Mo2S3Te5W2 [#6], -0.75% uniaxial strain along [100]
functional: PET-MAD-S 1.6+D3(BJ) (machine-learned potential)
volume: 23 Å³/atom

MoO6W [#25], +2.4% biaxial strain in the (001) plane
functional: PBE
volume: 15 Å³/atom